Calculated properties

compound & symmetry & functional & calculated band gap [eV] \\
\hline
ordered Rb$_{0.5}$K$_{1.5}$S & P$\bar{4}$m2 & GW (G₀W₀@r2SCAN) & 4.09 \\
tetragonal ScTi$_4$C$_4$N & I4/mmm & r²SCAN & 0.00 \\
tetragonal Pb$_2$InI$_5$ & I4/mcm & r2SCAN+rVV10 & 2.05 \\
AgBiCdO4 & P2/m & HSE & 0.72 \\
monoclinic Nb$_3$Cl$_7$ & Cm & HSE & 0.83 \\
monoclinic SbBO$_3$ & Pc & HSE & 4.27 \\
orthorhombic bromine nitrate & Cmc2$_1$ & r2SCAN+D4 & 2.51 \\
NiAs-type nickel(II) telluride & - & GGA-PBEsol & 0.00 \\